{"formula": "K₂Li₃AgV₂O₈", "sg": "P4̄, no. 81", "xc": "HSE06", "E_mix (ref. KAg₂VO₄ and KLi₂VO₄, both I4̄2m) [meV/atom]": -2.758}
{"formula": "K2LiAg3V2O8", "sg": "P-4", "xc": "HSE06", "remark": "doubtful: the cell and its end members may not have kept one structure", "E_mix (ref. KAg₂VO₄ and KLi₂VO₄, both I4̄2m) [meV/atom]": -0.964}